crystal; space group; system; functional; result
silver copper sulfide (Ag₄CuS₂); R3̄m, No. 166; (0001) slab, film 7.1 angstroms in thickness; LDA; density of states within about 0.2 eV of the Fermi energy 0.461 states/eV per atom
hafnium rhodium sulfide (Hf₃RhS₆); R3̄, No. 148; (112̄0) slab, film 12.1 angstroms in thickness; r²SCAN+SOC; work function Φ 5.0 eV